Computed values

tetragonal Mg₂SiTe₄ (No. 82) by r2SCAN+rVV10 => volume 32.2 Å³ per atom
trigonal Pm₄O₅Se (No. 164) by DFT (r2SCAN) => volume 16.9 Å³ per atom